{"compound": "YIr₂O₆", "space_group": "P3̄1m, no. 162", "method": "r²SCAN shifted to the HSE06 gap", "linear absorption coefficient (direct transitions, 589 nm) [per μm]": 15}
{"compound": "Cs₂VAs₂", "space_group": "Ibam, no. 72", "method": "r²SCAN+rVV10 shifted to the HSE06 gap", "linear absorption coefficient (direct transitions, 589 nm) [per μm]": 7.8}
{"compound": "Fr₂PdPo₂", "space_group": "Immm, no. 71", "method": "r²SCAN+rVV10 shifted to the HSE06 gap", "linear absorption coefficient (direct transitions, 589 nm) [per μm]": 37}
{"compound": "Ce₅Ta₂O₁₂", "space_group": "C2/m, no. 12", "method": "r²SCAN+U shifted to the HSE06 gap", "linear absorption coefficient (direct transitions, 589 nm) [per μm]": 8.4}